{"compound": "Si(100)-(2×1) surface with every surface dimer terminated by one H per atom", "system": "etch step (*Si)SiF3 + HF(g) + H2O(g) → *SiH + H2O(g) + SiF4(g) (HF breaking the last Si-Si back bond, with H2O as the proton's relay; once the site has reacted with 2 HF), 1.18 nm² supercell", "method": "r²SCAN+rVV10", "remark": "not checked against measurements", "pre-reaction coadsorption energy of both molecules, negative when bound [eV]": -0.85, "ΔE_rxn (separated reactants → separated products) [eV]": -1.50, "ΔE from separated reactants to adsorbed products, prior to desorption [eV]": -2.06, "desorption energy of the two gaseous products together [eV]": 0.56}
{"compound": "α-quartz SiO2(0001) with a geminal silanol density of 9.7 × 10^14 OH/cm²", "system": "etch step (*O)2SiF2 + HF(g) + H2O(g) → (*O)SiF3 + *OH + H2O(g) (HF breaking the Si-O back bond, with H2O as the proton's relay), 1.44 nm² supercell", "method": "r²SCAN+rVV10", "remark": "not checked against measurements", "pre-reaction coadsorption energy of both molecules, negative when bound [eV]": -1.36, "ΔE_rxn (separated reactants → separated products) [eV]": -0.09, "reaction energy from the separated reactants to the separated products, at the best site found [eV]": -0.45, "ΔE from separated reactants to adsorbed products, prior to desorption [eV]": -0.76}
{"compound": "Ge(100)-(2×1), with one H on each dimer atom", "system": "etch step (*Ge)2(*GeH)GeH + HF(g) + H2O(g) → (*Ge)(*GeH)GeHF + *GeH + H2O(g) (HF breaking the Ge-Ge back bond, with H2O as the proton's relay), 1.28 nm² cell", "method": "r²SCAN+rVV10", "remark": "not checked against measurements", "ΔE_ads of the co-adsorbed reactant pair (negative if favorable) [eV]": -0.85, "ΔE (separated reactants → separated products) [eV]": 0.36, "reaction energy before product desorption (relative to isolated reactants) [eV]": -0.11, "desorption energy of the gas-phase product [eV]": 0.47}
{"compound": "a-Si3N4 with 4.3 NH2/nm² and 4.3 NH/nm²", "system": "etch step (*N)2(*NH)Si(NH2) + HF(g) + HF(g) → (*N)(*NH)SiF(NH2) + *NH + HF(g) (HF breaking the Si-N back bond (to *N), with a second HF as the proton's relay), Si site, reactant r(Si-N) = 1.71, 1.71, 1.81, 1.85 Å, rupture of the 1.81 Å bond, A_cell = 1.16 nm²", "method": "rev-vdW-DF2//r²SCAN+rVV10", "remark": "not checked against measurements; a lower adsorbed state, with the proton already passed, may exist; a proton is already shared or passed in the adsorbed state; one patch of a glass that a learned potential made; one site of one small amorphous model; the surface is metastable, as it has a lower form", "ΔE_ads of the co-adsorbed reactant pair (negative if favorable) [eV]": -1.69}